Within HSE06 on r²SCAN geometries, a Zn atom (neighbours O at 1.86, 2.02, 2.11 and 2.18 Å; H at 1.68 Å; nearest metal Zn at 2.71 Å; 1.68 Å from the defect) at interstitial H (charge 0; as H on metal; nearest metals Zn at 1.7 Å, Zn at 1.7 Å, Zn at 2.6 Å, Zn at 2.7 Å and Zn at 3.0 Å) in amorphous InGaZnO<sub>4</sub> quenched at 270 K/ps (remark: a learned potential made the glass; this form is never the stable one in HSE06) is found to have a s-orbital spin population in the atom's PAW sphere of -0.003 electrons, a p-projected spin density integrated over the atomic PAW sphere of -0.005 electrons and a d-projected spin population within the atomic PAW sphere of 0.072 electrons.